DFT results

CoRh$_3$Sn$_8$ intermetallic (No. 89) by DFT (r2SCAN) -> lowest Γ-point phonon frequency excluding acoustic modes (imaginary reported as negative) 45.89 cm⁻¹
V$_4$Cr intermetallic (No. 87) by hybrid DFT (HSE06) -> ΔH$_f$ 0.14 eV/atom
Pb$_3$SeTe$_2$ (No. 164) by DFT (r2SCAN) (remark: without LO-TO splitting) -> highest optical phonon frequency at Γ 131 cm⁻¹
Li$_2$MgSiSe$_4$ (No. 82) by OFR2 -> CBM effective mass 0.70 m0